Computed values

When monoclinic Li4CdN2 [C2/m] (+2.4% biaxial strain in the (0001) plane) is calculated with r2SCAN, the longest Li–neighbour distance in the first coordination sphere is 2.533 Å and the out-of-plane strain normal to (0001) is -0.716 %.